First-principles data

## ZrCo2SiC (No. 63)
DFT-r2SCAN results
highest magnetic moment on any atom: 0.67 μ_B
Js: 0.00 T
absolute DOS spin polarization at EF: 0.0 %
E(lowest non-FM order) − E(FM): -24.3 meV per magnetic atom